First-principles data

When a neutral Ge vacancy in hexagonal Hf<sub>2</sub>GeSb [P6<sub>3</sub>/mmc] (32-atom cell, chemical potentials of the pure elements) is calculated with PET-OMat-S (machine-learned potential), the formation energy is 3.21 eV. We ran r2SCAN on monoclinic Ag<sub>2</sub>CdSnTeS<sub>2</sub>Se [Cm] and found that its formation energy per atom is -0.38 eV per atom. When tetragonal SrYSe<sub>2</sub>F [P4/nmm] is calculated with HSE06, the theoretical minimum direct band gap is 0.805 eV. When tetragonal intermetallic Zr<sub>3</sub>RuLi<sub>2</sub> [P4/mmm] is calculated with mBEEF, the mean atomic volume is 17.9 Å³/atom. When NbRu5NiAl5 [I-4m2] is calculated with vdW-DF-cx, the density of states N(E) averaged over approximately E<sub>F</sub> ± 0.4 eV is 0.475 states/eV per atom. We ran r2SCAN on a neutral Mn vacancy (next to 8 Ti) in tetragonal intermetallic Ti<sub>2</sub>NbMn<sub>3</sub> [P4/mmm] (24-atom cell, chemical potentials of the pure elements) (remark: doubtful) and found that its formation energy is 2.19 eV. We ran r2SCAN on a Cu-on-Pt substitution in cubic intermetallic RhPtNiGa [F-43m] (site fraction 1/8) and found that its a-axis lattice constant is 5.964 angstrom, its mean dopant-site bond length (CN = 8) is 2.512 angstrom and its volumetric strain based on volume per atom is -0.625 %. We ran HSE06 on a tetragonal intermetallic Ca<sub>2</sub>Pd<sub>2</sub>Bi(100) slab [P4/mbm] (film thickness 7.8 Å) (remark: doubtful) and found that its density of states N(E) averaged over approximately E<sub>F</sub> ± 0.2 eV is 0.261 states/eV per atom. We ran PBEsol on tetragonal intermetallic PtPd<sub>5</sub>Ag<sub>4</sub> [P4/mmm] and found that its Voigt–Reuss–Hill shear modulus is 51.74 GPa, its Hill Young's modulus E<sub>H</sub> is 141.0 GPa, its C<sub>11</sub> is 271.2 GPa, its C<sub>12</sub> is 93.44 GPa, its C<sub>13</sub> is 149.4 GPa and its C<sub>33</sub> is 212.4 GPa. When a two-dimensional crystal of monoclinic Hf<sub>2</sub>S<sub>3</sub>Te [C2/m] (layer count 4) is calculated with HISS+SOC (remark: doubtful: this k-mesh is coarse for a metal), the electron affinity is 4.89 eV. When TlCuTiTe3 [P21/m] is calculated with PBEsol, the density of states N(E) averaged over approximately E<sub>F</sub> ± 0.4 eV is 0.410 states/eV per atom. We ran vdW-DF2 on rhombohedral Ca<sub>2</sub>SCl<sub>2</sub> [R-3m] and found that its theoretical energy band gap is 3.65 eV. When a neutral V-on-Ru antisite in V2MoRu [P4/mmm] (32-atom cell) is calculated with r2SCAN+SOC, the density of states N(E) averaged over approximately E<sub>F</sub> ± 0.4 eV is 0.575 states/eV per atom. We ran PBEsol on a vanadium-on-Hf substitution in monoclinic Hf<sub>2</sub>Zr<sub>3</sub>TiN<sub>6</sub> (hafnium zirconium titanium nitride) [C2/m] (site fraction 1/6) and found that its density of states N(E) averaged over approximately E<sub>F</sub> ± 0.4 eV is 0.378 states/eV per atom, its spin polarisation in the vicinity of the Fermi level is 0.61 % and its largest on-site spin moment is 0.690 μB. When monoclinic CaCr<sub>2</sub>O<sub>6</sub> (calcium chromium oxide) [C2/m] is calculated with r2SCAN, the formation energy per atom is -2.24 eV per atom. We ran r2SCAN on a Cl-on-S substitution in orthorhombic CoAsS [Pmn2<sub>1</sub>] (site fraction 1/8) and found that its a-axis lattice constant is 3.470 angstrom, its lattice parameter b is 4.637 angstrom, its length of lattice vector c is 5.562 angstrom, its mean dopant-site bond length (CN = 4) is 2.394 angstrom and its volumetric strain based on volume per atom is 1.500 %.